Calculations on a neutral V-on-Ag antisite in RbAg2FeV2O8 [P-3] (42-atom cell, from the pure elements) with HSE06 (remark: not the ground state; doubtful: it includes the strain energy of another functional's geometry) yield a defect formation enthalpy ΔH_f of -3.03 eV.